DFT results

AM05 predicts that Al1 F6 Na1 Sn1 (P1, #1) (remark: doubtful) has a direction-averaged hole mass m_h (harmonic mean) of 2.342 m_e.
BEEF-vdW gives HgZn3S3Se (R3m) a direction-averaged hole mass m_h (harmonic mean) of 0.310 m_e, a Voigt–Reuss–Hill shear modulus of 23.74 GPa, an aggregate Young's modulus Y (VRH) of 62.47 GPa, an elastic constant C11 of 90.82 GPa and an elastic constant C12 of 38.50 GPa.